Q: What does HSE give for the Al_Hf–Si_Hf pair in HfO₂ (hafnia) (No. 29) (charge 0, spin 1/2, about C1 symmetry, nucleus: Si with 4 O at 1.64 to 1.67 Å, part of the defect, 2.82 Å from the atom with the most spin) (remark: a lower, rearranged state exists; the electron may be partly the host's own; the isotropic part lacks core polarization)?
A: The principal ²⁹Si hyperfine value (smallest in size) is 2.47 MHz, the principal ²⁹Si hyperfine value (middle in size) is 3.34 MHz and the principal ²⁹Si hyperfine value (largest in size) is 3.66 MHz.

Q: What does HSE give for C on Si's site next to a vacancy of Si in 3C-SiC (F-43m) (3C polytype, charge -1, spin 3/2, about Cs symmetry, nucleus: Si with 4 C at 1.83 to 1.94 Å, 3.51 Å from the atom with the most spin, mean of 2 alike) (remark: the isotropic part lacks core polarization)?
A: The principal ²⁹Si hyperfine value (smallest in size) is 8.01 MHz, the principal ²⁹Si hyperfine value (middle in size) is 8.51 MHz and the principal ²⁹Si hyperfine value (largest in size) is 8.83 MHz.

Task: estimate the HSE result for the C_Si–Hf_Si pair in beta-silicon nitride (No. 176) (charge -1, spin 1/2, about Cs symmetry, nucleus: Si with 4 N at 1.73 to 1.78 Å, 2.89 Å from the atom with the most spin, mean of 2 alike) (remark: the isotropic part lacks core polarization).
Answer: principal ²⁹Si hyperfine value (smallest in size) -39.2 MHz, principal ²⁹Si hyperfine value (middle in size) -40.2 MHz and principal ²⁹Si hyperfine value (largest in size) -49.3 MHz

Task: estimate the HSE result for the Pt_Si–S_Si pair in Si (silicon) (charge +1, spin 1/2, about C1 symmetry, nucleus: Si with 4 Si at 2.35 to 2.37 Å, 5.97 Å from the atom with the most spin) (remark: the isotropic part lacks core polarization).
Answer: principal ²⁹Si hyperfine value (smallest in size) -17.3 MHz, principal ²⁹Si hyperfine value (middle in size) -17.8 MHz and principal ²⁹Si hyperfine value (largest in size) -26.9 MHz

Task: estimate the HSE result for the Nb_Si defect in zinc-blende Si₀.₅Ge₀.₅ (No. 216) (an ordered alloy, charge -1, spin 1, about Td symmetry, nucleus: Si with 4 Ge at 2.38 to 2.40 Å, 3.96 Å from the atom with the most spin, mean of 12 alike) (remark: the isotropic part lacks core polarization).
Answer: principal ²⁹Si hyperfine value (smallest in size) -20.2 MHz, principal ²⁹Si hyperfine value (middle in size) -20.2 MHz and principal ²⁹Si hyperfine value (largest in size) -22.3 MHz

Task: estimate the HSE result for the P_Si–V_Zr pair in ZrSiO₄ (zirconium silicate) (No. 141) (charge 0, spin 1/2, about C1 symmetry, nucleus: Si with 4 O at 1.60 to 1.70 Å, 1.7 Å from the atom with the most spin) (remark: this charge is never the stable one; the isotropic part lacks core polarization).
Answer: principal ²⁹Si hyperfine value (smallest in size) 30.9 MHz, principal ²⁹Si hyperfine value (middle in size) 33.6 MHz and principal ²⁹Si hyperfine value (largest in size) 34.4 MHz

Task: estimate the HSE result for the B_Si–P_Si pair in HfSiO₄ (hafnium silicate) (No. 141) (charge +1, spin 1/2, about Cs symmetry, nucleus: Si with 4 O at 1.62 to 1.63 Å, 3.22 Å from the atom with the most spin) (remark: the isotropic part lacks core polarization).
Answer: principal ²⁹Si hyperfine value (smallest in size) 0.09 MHz, principal ²⁹Si hyperfine value (middle in size) 1.11 MHz and principal ²⁹Si hyperfine value (largest in size) 1.25 MHz

Q: What does HSE give for As on Si's site next to Ga on Si's site in alpha-quartz SiO2 (P3221) (charge +1, spin 1/2, about C1 symmetry, nucleus: Si with 4 O at 1.60 to 1.63 Å, 3.85 Å from the atom with the most spin) (remark: HSE06, which gave the structure, may spread the hole too far; the isotropic part lacks core polarization)?
A: The principal ²⁹Si hyperfine value (smallest in size) is 1.95 MHz, the principal ²⁹Si hyperfine value (middle in size) is 3.16 MHz and the principal ²⁹Si hyperfine value (largest in size) is 3.23 MHz.